Computed values

Q: What does r2SCAN+D4 give for the (102) face of antimony selenobromide (P21/m, monoclinic)?
A: The surface energy σ is 0.2 J/m².